Calculated properties

With LDA, we obtain for D022 Pd₃In (uniaxial strain ε = +1.5% along [100]) an electronic DOS in a window of about ±0.2 eV centered on the Fermi energy of 0.424 states/eV per atom and an average Fermi velocity of 6.101 10⁵ m/s.

Calculations on NbCrPt6 in P-6m2 with HSE yield an electronic DOS in a window of about ±0.2 eV centered on the Fermi energy of 0.472 states/eV per atom, a spin polarisation near the Fermi level of 29.65 % and a maximum atom-resolved spin moment of 3.485 μB.

Calculations on trigonal PbSbAsO₆ in P312 (using the BaSbAsO₆ cell parameters) with r²SCAN yield an elastic constant C13 of 30.23 GPa, an elastic constant C33 of 103.7 GPa, an elastic constant C44 of 23.02 GPa, a νH of 0.293, a polycrystalline longitudinal sound velocity of 4.736 km s⁻¹ and a polycrystalline shear wave velocity of 2.562 km s⁻¹.

Calculations on VRu5ZrN7 in R3m with MACE-MPA-0 (machine-learned potential) yield a formation energy from the elements of 0.0 eV/atom.

Calculations on orthorhombic K₂BaIrO₅ in Immm (under biaxial strain of +0.5% in the (001) plane) with SG4 yield an electronic DOS in a window of about ±0.2 eV centered on the Fermi energy of 0.733 states/eV per atom, an E_strain of 0.434 meV per atom and an average in-plane stress (tensile positive) of 1.099 GPa.

Calculations on tetragonal SnPb₄S₃Se₂ in I4/mmm with HSE yield a calculated minimum direct band gap of 0.492 eV.

Calculations on monoclinic ordered GeS₀.₂₅Se₀.₅Te₀.₂₅ in Pm (under +3% shear between [010] and [100]) with rev-vdW-DF2 yield a hole effective mass (harmonic mean over directions) of 0.310 m0, an E_strain of 2.793 meV per atom and a shear component of the stress tensor of 1.228 GPa.

Calculations on trigonal ordered ZrSnS₂.₅Se₁.₅ in P3m1 (under 4 GPa pressure) with PET-MAD-S 1.6+D3(BJ) (machine-learned potential) yield an atomic volume of 22 Å³/atom.